First-principles data

intermetallic VNiIrGa (I4̄m2); r²SCAN (remark: metallic, and in good metals electrons carry most of the heat); Pugh ratio (K/G): 2.90; longitudinal wave speed c_L: 5.32 km s⁻¹; v_t: 2.59 km s⁻¹; average acoustic velocity: 2.91 km s⁻¹; T_D: 369 K; glass limit of κ_lat: 1.1 W m⁻¹ K⁻¹
Fe₂P₃S (Pm); r²SCAN (remark: metallic, and in good metals electrons carry most of the heat); Pugh ratio (K/G): 1.14; longitudinal wave speed c_L: 8.32 km s⁻¹; v_t: 5.30 km s⁻¹; average acoustic velocity: 5.82 km s⁻¹; T_D: 737 K; glass limit of κ_lat: 1.9 W m⁻¹ K⁻¹
BaLu₂O₄ (barium lutetium oxide) (Cmcm); r²SCAN; Pugh ratio (K/G): 2.00; longitudinal wave speed c_L: 5.03 km s⁻¹; v_t: 2.76 km s⁻¹; average acoustic velocity: 3.07 km s⁻¹; T_D: 371 K; glass limit of κ_lat: 0.96 W m⁻¹ K⁻¹
Ba₂GaBiAs (barium gallium bismuth arsenide) (P2₁/m); r2SCAN+rVV10 (remark: metallic, and in good metals electrons carry most of the heat); Pugh ratio (K/G): 1.94; longitudinal wave speed c_L: 2.63 km s⁻¹; v_t: 1.46 km s⁻¹; average acoustic velocity: 1.62 km s⁻¹; T_D: 147 K; glass limit of κ_lat: 0.29 W m⁻¹ K⁻¹